* HoHfGe in P4/nmm: r²SCAN bulk elastic modulus 95 GPa
* CdZn₂S₃ in Cmc2₁: r²SCAN bulk elastic modulus 72 GPa